DFT results

TASK predicts that rhombohedral Cd4PbTe5 [R3m, #160] has an effective mass of electrons of 0.21 m₀.
GLLB-SC gives calcite-type InBO3 [R-3c, #167] (+2% strain applied along the [1-100] axis) an effective mass of electrons of 0.46 m₀.